Computed values

Calculations on the initial uptake of RuO4 after the inhibitor butyl(dimethylamino)dimethylsilane (100 Pa; a full layer wherever it stays) on bare ruthenium(0001) versus amorphous SiO₂, OH coverage 4.1 nm⁻² (gas-phase precursor at a pressure of 10 Pa) with transition-state theory on rev-vdW-DF2//r2SCAN+rVV10 (no better than guessing on published processes) (remark: this method missed its lab check on sticking probabilities; first steps on ideal surfaces, not a film's selectivity; one patch of a glass that a learned potential made; the slab has a lower form; this approach missed its lab check on selectivity; uptake on Ru(0001) may be too high; uptake on SiO2 may be too high) yield a log10 of the uptake rate ratio of Ru(0001) to SiO₂ at 150 °C of 8.6 and a log10 of the uptake rate ratio of Ru(0001) to SiO₂ at 250 °C of 8.5.